Simulation summary

Calculations on a neutral Rh vacancy in RhCuAl4 (I422) (24-atom cell, from the pure elements) with SevenNet-0 (machine-learned potential) yield an energy of formation of 2.83 eV.

Calculations on L12 Ag3Au (Pm-3m) with PET-OMAD-S (machine-learned potential) yield a Voigt–Reuss–Hill shear modulus of 41.59 GPa, a polycrystalline Young's modulus (Hill) of 112.1 GPa and a ΔH_mix from the Fm-3m end members Au and Ag of -40.57 meV/atom.

Calculations on a sheet of 2H-SnS2 (P-3m1) (1 layer) with r2SCAN+D3(BJ) yield an avg. NN distance r_NN of 2.570 Å, a geometric thickness (center to center of the outermost atoms) of 2.931 Å and a cell length a of 3.656 Å.

With HSE06@PBE, we obtain for an ultrathin sheet of hexagonal ordered In0.5Ga0.5Se (P63mc) (3 layers) a calculated bandgap of 1.42 eV.